[G0W0@ωB97X-D3(BJ)//ωB97X-D3(BJ)] gaseous P(OEt)3, name: triethoxyphosphine (remark: not checked against measurements): binding energy of occupied level 19 (counted from the highest, with levels of like energy grouped) = 20.6 eV, binding energy of occupied level 20 (counted from the highest, with levels of like energy grouped) = 21.2 eV, binding energy of occupied level 21 (counted from the highest, with levels of like energy grouped) = 24.3 eV, binding energy of occupied level 22 (counted from the highest, with levels of like energy grouped) = 31.0 eV, binding energy of occupied level 23 (counted from the highest, with levels of like energy grouped) = 32.5 eV
[G0W0@ωB97X-D3(BJ)//ωB97X-D3(BJ)] gaseous MoCl3(NEtMe), name: trichloro(ethylmethylamido)molybdenum (remark: not checked against measurements): binding energy of occupied level 19 (counted from the highest, with levels of like energy grouped) = 16.8 eV, binding energy of occupied level 20 (counted from the highest, with levels of like energy grouped) = 17.1 eV, binding energy of occupied level 21 (counted from the highest, with levels of like energy grouped) = 20.5 eV, binding energy of occupied level 22 (counted from the highest, with levels of like energy grouped) = 22.4 eV, binding energy of occupied level 23 (counted from the highest, with levels of like energy grouped) = 24.2 eV, binding energy of occupied level 24 (counted from the highest, with levels of like energy grouped) = 24.2 eV
[G0W0@ωB97X-D3(BJ)//ωB97X-D3(BJ)] gaseous Mo(CO)(PF3), name: carbonyl(trifluorophosphine)molybdenum (remark: not checked against measurements; a ground state's spin is unsure): binding energy of occupied level 19 (counted from the highest, with levels of like energy grouped) = 37.3 eV, binding energy of occupied level 20 (counted from the highest, with levels of like energy grouped) = 38.8 eV
[G0W0@ωB97X-D3(BJ)//ωB97X-D3(BJ)] gaseous WCl4(OiPr)2, name: tetrachlorodiisopropoxotungsten (remark: not checked against measurements): binding energy of occupied level 19 (counted from the highest, with levels of like energy grouped) = 14.4 eV, binding energy of occupied level 20 (counted from the highest, with levels of like energy grouped) = 14.7 eV, binding energy of occupied level 21 (counted from the highest, with levels of like energy grouped) = 15.3 eV, binding energy of occupied level 22 (counted from the highest, with levels of like energy grouped) = 15.8 eV, binding energy of occupied level 23 (counted from the highest, with levels of like energy grouped) = 15.9 eV, binding energy of occupied level 24 (counted from the highest, with levels of like energy grouped) = 16.0 eV
[G0W0@ωB97X-D3(BJ)//ωB97X-D3(BJ)] gaseous Fe(chd)(CO)3, name: tricarbonyl(1,3-cyclohexadiene)iron (remark: not checked against measurements): binding energy of occupied level 19 (counted from the highest, with levels of like energy grouped) = 17.4 eV, binding energy of occupied level 20 (counted from the highest, with levels of like energy grouped) = 18.6 eV, binding energy of occupied level 21 (counted from the highest, with levels of like energy grouped) = 19.0 eV, binding energy of occupied level 22 (counted from the highest, with levels of like energy grouped) = 20.0 eV, binding energy of occupied level 23 (counted from the highest, with levels of like energy grouped) = 23.3 eV, binding energy of occupied level 24 (counted from the highest, with levels of like energy grouped) = 24.0 eV
[G0W0@ωB97X-D3(BJ)//ωB97X-D3(BJ)] gaseous RhCp(CO)(NCMe), name: (acetonitrile)(carbonyl)(cyclopentadienyl)rhodium (remark: not checked against measurements): binding energy of occupied level 19 (counted from the highest, with levels of like energy grouped) = 25.4 eV, binding energy of occupied level 20 (counted from the highest, with levels of like energy grouped) = 26.5 eV, binding energy of occupied level 21 (counted from the highest, with levels of like energy grouped) = 29.4 eV, binding energy of occupied level 22 (counted from the highest, with levels of like energy grouped) = 33.2 eV
[G0W0@ωB97X-D3(BJ)//ωB97X-D3(BJ)] gaseous OsI3, name: osmium triiodide (remark: not checked against measurements): binding energy of occupied level 19 (counted from the highest, with levels of like energy grouped) = 12.9 eV, binding energy of occupied level 20 (counted from the highest, with levels of like energy grouped) = 13.2 eV, binding energy of occupied level 21 (counted from the highest, with levels of like energy grouped) = 21.1 eV, binding energy of occupied level 22 (counted from the highest, with levels of like energy grouped) = 21.5 eV, binding energy of occupied level 23 (counted from the highest, with levels of like energy grouped) = 21.7 eV